## bond cleavage in adsorbed SiIN(C(CH3)(NCH(CH3)2))(CH(CH3)2) yielding the adsorbates iPr-amd and SiI on silicon-terminated NiSi2(111), iPr-amd: N,N'-diisopropylacetamidinate
optB88-vdW//rev-vdW-DF2 results
remark: not checked against measurements
reaction energy (each species adsorbed separately): -0.10 eV

## bond scission of adsorbed CHCO that gives CHC* and O* on ruthenium (10-11)
RPBE//rev-vdW-DF2 results
remark: not checked against measurements
reaction energy (each species adsorbed separately): -0.93 eV